Calculated properties

We ran r2SCAN+D3(BJ)-ATM+SOC on orthorhombic Ru₃B (space group Cmcm, No. 63) and found that its calculated band gap is 0.00 eV. We ran r²SCAN on the (010) face of monoclinic PdAgS₄ (space group P2/c, No. 13) (11.6 Å thin film) and found that its density of states N(E) averaged over approximately EF ± 0.2 eV is 0.567 states/eV per atom. We ran r²SCAN on PtNiCu2 (space group I-4m2) (remark: doubtful: the average over energy may be far from the value at the Fermi level itself, and can even change the other way) and found that its density of states N(E) averaged over approximately EF ± 0.4 eV is 1.078 states/eV per atom. We ran TASK on tetragonal LiCd₂GaSe₄ (space group I4̄2m, No. 121) and found that its effective mass of electrons is 0.23 m_e. When the (010) face of orthorhombic ordered Ga₀.₅Al₀.₅N (space group Pna2₁, No. 33) (12.6 Å thin film) is calculated with HSE06, the calculated band gap is 3.81 eV. We ran M05-2X on a neutral O vacancy (next to 3 Mg and 3 Ni) in Mg2NiO3 (space group P-3m1) (54-atom cell) and found that its calculated maximum bandgap in the neighbourhood of the Fermi energy is 3.820 eV, its calculated electronic gap between occupied and empty levels is 0.000 eV, its total magnetic moment per cell is 16 Bohr magnetons and its largest local spin magnetic moment μ_spin is 1.766 Bohr magnetons. When tetragonal Ti₂Fe₂CoIrIn₂ (space group P4̄m2, No. 115) is calculated with SevenNet-0 (machine-learned potential), the E_mix (ref. TiFeIrIn and TiFeCoIn, both F4̄3m) is 4.609 meV/atom. When Ta6C3N (space group R3) is calculated with r2SCAN+SOC, the density of states N(E) averaged over approximately EF ± 0.4 eV is 0.365 states/eV per atom. When Sc4S (space group R-3m) is calculated with PBEsol (remark: without LO-TO splitting), the highest-frequency Γ mode without LO–TO splitting is 361 1/cm. When the point defect Be_Ni in cubic Ni₃In (space group Pm3̄m, No. 221) (sublattice concentration 1/24) is calculated with BEEF-vdW, the density of states N(E) averaged over approximately EF ± 0.4 eV is 1.084 states/eV per atom, the spin polarisation in the vicinity of the Fermi level is -19.08 %, the total magnetic moment per cell is 3.338 Bohr magnetons and the largest local spin magnetic moment μ_spin is 0.240 Bohr magnetons. We ran PBEsol on the neutral point defect V_Ti (site 3 of 5) in monoclinic BaTi₅O₁₁ (space group P2₁/c, No. 14) (68-atom simulation cell) and found that its total magnetic moment per cell is 4 Bohr magnetons and its largest local spin magnetic moment μ_spin is 0.690 Bohr magnetons. We ran SOGGA11 on Zn2SnSe4 (space group P-42m) and found that its effective mass of electrons is 0.22 m_e. When Al substituting for Li in LiNi2P2 (space group I4/mmm) (1 in 5) is calculated with PET-MAD-S 1.6 (machine-learned potential), the ΔE_sub is 1.84 eV. When the (101̄0) face of hexagonal FeCo₄Pt (space group P6/mmm, No. 191) (10.4 Å thin film) is calculated with PBEsol, the density of states N(E) averaged over approximately EF ± 0.2 eV is 0.915 states/eV per atom, the spin polarisation in the vicinity of the Fermi level is -61.67 % and the largest local spin magnetic moment μ_spin is 2.704 Bohr magnetons. We ran PBEsol on the (100) surface of Ni4Cu3Zn (space group I4/mmm) (7.9 Å film) (remark: doubtful) and found that its density of states N(E) averaged over approximately EF ± 0.2 eV is 1.493 states/eV per atom. We ran PBEsol+DMFT on the (001) face of orthorhombic MnPt₃Cu (space group Cmcm, No. 63) (3.9 Å thin film) (remark: not the ground state) and found that its long-time d-shell moment in the paramagnet (maximum over sites) is 4.286 Bohr magnetons and its largest instantaneous d-shell moment m_inst is 4.347 Bohr magnetons. When orthorhombic LuScO₃ (space group Pnma, No. 62) is calculated with HSE06, the calculated minimum vertical band gap is 6.542 eV. We ran HSE06 on the neutral point defect V_C in tetragonal Ti₂NbCN₂ (space group I4/mmm, No. 139) (relative to the pure elements, supercell of 30 atoms) (remark: doubtful: it includes the strain energy of another functional's geometry) and found that its formation enthalpy is 0.49 eV. When the point defect Ga_Sc (site 1 of 2) in rhombohedral Y₃ScO₆ (space group R3̄, No. 148) (sublattice concentration 1/4) is calculated with HSE06, the calculated maximum bandgap in the neighbourhood of the Fermi energy is 6.138 eV and the calculated electronic gap between occupied and empty levels is 6.138 eV. We ran r²SCAN on the neutral point defect Co_Ga in orthorhombic Fe₃Co₃Ga₂ (space group Pmmm, No. 47) (32-atom simulation cell) and found that its density of states N(E) averaged over approximately EF ± 0.4 eV is 0.495 states/eV per atom, its spin polarisation in the vicinity of the Fermi level is -36.83 %, its total magnetic moment per cell is 51.88 Bohr magnetons and its largest local spin magnetic moment μ_spin is 2.978 Bohr magnetons. When the (110) surface of Ta3Mo4Cr (space group P4/mmm) (4.5 Å film) is calculated with HSE06, the density of states N(E) averaged over approximately EF ± 0.2 eV is 0.892 states/eV per atom. When TaWMo3S10 (space group Cm) is calculated with r²SCAN, the calculated band gap is 0.00 eV. When the (110) face of orthorhombic ordered GaAs₀.₅Sb₀.₅ (space group Pmn2₁, No. 31) (8.1 Å thin film) is calculated with r²SCAN, the surface energy σ is 0.78 J/m². When the (110) surface of Hf2Au3 (space group I4/mmm) (4.9 Å film) is calculated with HSE06, the density of states N(E) averaged over approximately EF ± 0.2 eV is 0.532 states/eV per atom.